DFT results

| crystal | space group | case | functional | result |
|---|---|---|---|---|
| In2Rh3Y | #164 | (11-21) face | r2SCAN | surface energy σ 1.47 J m-2 |
| Hg2AgBS4 | #31 | P incorporated on the S sublattice (P(S)) | the study of a defect (r2SCAN, against HSE06's band edges) | E_f(defect) at EF = (EV + EC)/2 for the most favorable chemical potentials 1.18 eV; defect formation energy E_f (most stable site, EF at mid-gap, growth conditions favoring the defect) 1.18 eV |
| Gd2W4O15 | P21/c | interstitial O | r2SCAN | binding energy of a single interstitial O atom -0.95 eV; relaxation volume Ω_rel of an interstitial oxygen atom -2.1 Å^3; change in total cell magnetisation on addition of one oxygen atom 0.00 μ_B |
| Fe2Ge | #189 | (10-11) face | RPBE | RPBE-calculated hydrogen adsorption energy ΔE_H* -0.443 eV |
| tetraboron carbide | #8 | - | r2SCAN, without spin-orbit coupling, over all directions | electron effective mass 0.69 m₀ |
| NdHfSbO6 | P312 | - | HSE06 | volume 14.0 Å^3/atom |
| AlCoMn | #107 | (001) face | r2SCAN | surface energy σ 1.63 J m-2 |
| ordered InSb0.0625As0.9375 | #217 | - | r2SCAN+rVV10 | crystal density 5.61 g/cm³; signed distance to the hull of all other phases (positive above) 3 meV atom⁻¹; cohesive energy per atom 3.19 eV atom⁻¹ |